Crystal	Symmetry	Method	Result
Rb3LiPu2S6	C2/m	r2SCAN+rVV10	unsigned on-site spin magnetic moment (Pu, w/ SOC) 3.83 μ_B; total spin magnetization with SOC 7.72 μB per formula unit
Sr2AlS8O28	P21/c	r²SCAN	E$_{form}$ -1.7 eV/atom
LaTiPO	P4/nmm	r²SCAN	hyperbolic window width 0.25 eV; mean ε2 over 800–2500 nm (interband only, no Drude term) 6.4
KFeCr$_{2}$O$_{8}$	C2/m, #12	r2SCAN+U	Néel point 12 K; mean-field ordering temperature 25 K; asymptotic Curie temperature -29 K; magnon bandwidth W 2.8 meV; maximum magnon velocity 1.9 km/s; magnon velocity (minimum) 0.19 km/s
Ca$_{6}$Rh$_{5}$O$_{15}$	R32, #155	r²SCAN	shortest Rh–O bond length 2.00 Å; shortest Ca–O bond length 2.31 Å
C$_{20}$H$_{30}$N$_{10}$P$_{2}$PtS$_{2}$	P$\bar{1}$, #2	r2SCAN+rVV10	11 component of the elastic stiffness tensor in Voigt notation 22.5 GPa; 12 component of the elastic stiffness tensor in Voigt notation 10.2 GPa; 13 component of the elastic stiffness tensor in Voigt notation 6.8 GPa; 22 component of the elastic stiffness tensor in Voigt notation 19.3 GPa; 23 component of the elastic stiffness tensor in Voigt notation 14.1 GPa; 33 component of the elastic stiffness tensor in Voigt notation 21.1 GPa
Ba4AgCuO6	Cmcm	r²SCAN	G-modulus 37.3 GPa; Young's modulus (Y) 97.2 GPa; Poisson ratio 0.30; mass density 6.40 g/cm^3; hydrostatic bulk modulus 80.2 GPa; universal anisotropy factor A$_{U}$ 0.16
SrReCl6	R-3	r2SCAN+rVV10	unsigned on-site spin magnetic moment (Re, w/ SOC) 1.77 μ_B